DFT results

We ran r2SCAN on rhombohedral CoRu2S4 (space group R3m) and found that its ΔH_f is -0.49 eV/atom.

When orthorhombic NbSnTi2 (space group Cmcm) (element: Sn) is calculated with r2SCAN, the range of ¹¹⁹Sn Mössbauer isomer shifts across sites is 0.00 mm/s and the ¹¹⁹Sn QS is 0.09 mm/s.